* La2YRh3C6 (C2): r2SCAN mean bond length at the Y site for 14-fold coordination 2.939 Å, mean bond length at the La site for 14-fold coordination 2.964 Å
* LaY$_{2}$Rh$_{3}$C$_{6}$ (C2, #5): r2SCAN mean bond length at the Y site for 14-fold coordination 2.904 Å, mean bond length at the La site for 14-fold coordination 2.927 Å